Simulation summary

r²SCAN run on ZrNi3Ge2 (P6_3/mmc) finished: lattice parameter a = 3.958 angstrom, unit cell dimension c = 12.17 angstrom
r²SCAN run on IrSn (P-3m1), Ge substitutional on Sn, 1 in 18 finished: lattice parameter a = 3.963 angstrom, unit cell dimension c = 5.642 angstrom, average distance from the impurity site to the 6 nearest atoms = 2.522 angstrom, volume change per atom = -1.186 %
r²SCAN run on PtCu2Al (C2/m) finished: lattice parameter a = 9.074 angstrom, lattice parameter b = 2.781 angstrom, unit cell dimension c = 4.319 angstrom
r²SCAN run on NaLaC2O6 (Pmc2_1), Lu substitutional on La, 1 in 4 finished: lattice parameter a = 5.135 angstrom, lattice parameter b = 6.374 angstrom, unit cell dimension c = 7.077 angstrom, average distance from the impurity site to the 13 nearest atoms = 2.582 angstrom, volume change per atom = -3.224 %